[Ge(C4H5O5)(OH)3] dissolved in water, trigonal bipyramidal, singlet, ligand bound by 1 alcohol O and 1 carboxyl O, protonated at carboxyl O ×2; ligand, in any protonation state: L-malate by B3LYP-D4/C-PCM with 12 explicit outer waters → mean bond length from Ge to the ligand's alcohol O 1.814 Å, mean bond length from Ge to the ligand's carboxyl O 2.160 Å, mean bond length from Ge to hydroxide 1.799 Å, number of hydrogen bonds donated to the outer waters 4, number of hydrogen bonds accepted from the outer waters 8